Computed values

Crystal, Symmetry, System, Functional, Remark, Result
BMo₄Si, #124, -, optB88-vdW, doubtful: it includes the strain energy of another functional's geometry, ΔE_f -0.20 eV per atom
ordered CsCl₀.₂₅I₀.₇₅, #65, "cesium-site potassium (next to 1 Cl and 5 I), 1 in 16", PBEsol, -, theoretical max. energy gap near E_F 3.845 eV; theoretical energy separation between the highest filled and lowest empty states 3.845 eV
GaTe₅Y₆, #12, "yttrium-site titanium (site 1 of 2), 1 in 18", r²SCAN, -, lattice parameter a 7.516 angstrom; unit-cell edge length b 13.00 angstrom; cell length c 7.517 angstrom; average distance from the impurity site to the 6 nearest atoms 3.046 angstrom; volume change per atom -0.738 %
CGaTi₆, #148, -, PET-OMat-S (machine-learned potential), -, bulk modulus B 119 GPa
Ni₁₂ReW₂, #87, -, HISS+SOC, doubtful: it includes the strain energy of another functional's geometry, excess enthalpy over a mechanical mixture of I4/m ReNi₄ and I4/m WNi₄ -1.169 meV atom⁻¹
Zr3MoSi2, Pmc21, "neutral Si vacancy (9-fold site), 24-atom cell", PBEsol, -, electronic DOS in a window of about ±0.4 eV centered on the Fermi energy 0.827 states/eV per atom
MgZnGa2Al2O8, Imm2, -, BLYP, doubtful: it includes the strain energy of another functional's geometry, excess enthalpy over a mechanical mixture of Imma MgGaAlO₄ and Imma ZnGaAlO₄ -1.663 meV atom⁻¹
S₃SeSnTa, #156, -, rVV10, doubtful, electronic DOS in a window of about ±0.4 eV centered on the Fermi energy 0.338 states/eV per atom
Al₂FeMnRh₂Ti₂, #115, -, HSE06, -, electronic DOS in a window of about ±0.4 eV centered on the Fermi energy 0.210 states/eV per atom; degree of spin polarisation around E_F 26.62 %; largest single-site spin moment (m_max) 3.368 μ_B
FeIr4Rh3, C2/m, -, PBEsol, -, longitudinal sound speed in the polycrystalline material 5.602 km/s; polycrystalline shear wave velocity 3.130 km/s; Debye temperature from elastic wave velocities 434.9 K
Cd₂MgSSe₂, #156, "selenium-site tellurium (next to 3 Cd and 3 Mg), 1 in 18", HSE06, doubtful: it includes the strain energy of another functional's geometry, substitution energy E_sub 0.89 eV
Mg4STe3, Pmm2, "neutral Te-on-S antisite, 32-atom cell, from the pure elements", LDA, -, E_form 1.29 eV
MoReS₂Te₂, #44, "(110) facet, 10.0 Å film", LDA, -, IP 4.83 eV
GeI₂La₂, -, two-dimensional (2D) nanosheet, vdW-DF3-opt1, -, IP 5.05 eV
Hf₃O₁₂Pb₄Ti, #6, -, GAM, doubtful: it includes the strain energy of another functional's geometry, ΔE_f -2.17 eV per atom
Ga₃Ti₄V, #139, "gallium-site tin (8-fold site), 1 in 12", PET-OMat-S (machine-learned potential), -, substitution energy E_sub 0.51 eV
Hg2STe, I-42d, "I substituting for S, 1 in 8", r²SCAN, -, substitution energy E_sub 0.07 eV
YHfCo4, F-43m, "Ca substituting for Y, 1 in 4", r²SCAN, doubtful: two programs disagree under PBEsol, net spin magnetisation per cell 15.25 μ_B
GeIn₂O₇Si, #8, "neutral silicon antisite on the germanium site, 44-atom cell, from the pure elements", optPBE-vdW, doubtful: it includes the strain energy of another functional's geometry, E_form -3.72 eV
OV₈, #136, -, LDA+U, -, theoretical E_g 0.00 eV
BaSrPtO3, C2/m, "(100) surface, 6.5 Å film", AM05, -, IP 1.64 eV
FeNi6, I4/mmm, -, N12, -, electronic DOS in a window of about ±0.4 eV centered on the Fermi energy 1.385 states/eV per atom; degree of spin polarisation around E_F -51.90 %; largest single-site spin moment (m_max) 2.462 μ_B
TiMo2GaC2, P63/mmc, "neutral Ga-on-Ti antisite, 48-atom cell", r²SCAN-L, -, electronic DOS in a window of about ±0.4 eV centered on the Fermi energy 0.451 states/eV per atom
Al₂Cu₂Zn, #13, -, HSE06, -, electronic DOS in a window of about ±0.4 eV centered on the Fermi energy 0.191 states/eV per atom